Within r2SCAN+rVV10//rev-vdW-DF2, SiH₂F₂(ads) on Mo(321) (remark: the same calculation in rev-vdW-DF2 missed its lab check on binding energies; some starts fell apart, so it may be short-lived) is found to have a harmonic ΔG_ads at 200 °C, 10 Pa of -1.17 eV, a harmonic ΔG_ads at 300 °C, 10 Pa of -0.92 eV and a harmonic ΔG_ads at 400 °C, 10 Pa of -0.68 eV.